Computed values

IGZO (InGaZnO₄) in P2/m, N-on-O substitution neighboring a vacant Ga site (N_O–Va_Ga), alloy in an ordered configuration / PBE0 (remark: the host may rearrange around N_O–v_Ga(+4); N_O–v_Ga(+4) may not be converged; N_O(+4) may not be converged; the host may rearrange around v_Ga(0); v_Ga can rearrange into a lower defect) / complex binding energy for (N_O-Va_Ga)⁴⁺ from N_O⁴⁺ + Va_Ga⁰ (> 0 is attractive) 5.72 eV
monoclinic HfO2 in P21/c, Lu on Hf's site next to Lu on Hf's site / HSE06 / complex binding energy for Fermi level in the middle of the gap (> 0 is attractive) -0.19 eV / complex binding energy for Fermi level at the conduction band minimum (> 0 is attractive) -0.19 eV